Task: estimate the r²SCAN+D3(BJ) result for Au2SnTe3 [Cmc21].
Answer: density of states N(E) averaged over approximately EF ± 0.4 eV 0.259 states/eV per atom

Task: estimate the DFT-PBEsol result for monoclinic Nb-W-Mo compound NbW4Mo [C2/m, No. 12] (pressure: 2 GPa).
Answer: calculated band gap Eg 0.00 eV

Q: What does DFT (LDA) give for WAl [P4/nmm]?
A: The density of states N(E) averaged over approximately EF ± 0.2 eV is 0.476 states/eV per atom and the ⟨vF⟩ is 4.587 10⁵ m/s.

Q: What does DFT-PBEsol give for orthorhombic Ca-Co-Ni-In compound Ca2CoNiIn4 [Amm2, No. 38]?
A: The calculated band gap Eg is 0.00 eV.

Task: estimate the optB86b-vdW result for rhombohedral ScGaN2 (scandium gallium nitride) [R-3m, No. 166].
Answer: mean atomic volume 10.4 Å3/atom

Task: estimate the SevenNet-0 (machine-learned potential) result for rhombohedral CuAlSn2O6 (copper aluminum tin oxide) [R3, No. 146].
Answer: mean atomic volume 11.3 Å3/atom

Task: estimate the PBEsol+D3 result for rhombohedral KSnP (potassium tin phosphide) [R3m, No. 160].
Answer: formation enthalpy -0.38 eV per atom

Task: estimate the DFT-PBEsol result for hexagonal AuCrO2 (gold chromium oxide) [P63/mmc, No. 194] (remark: not the ground state).
Answer: calculated band gap Eg 0.50 eV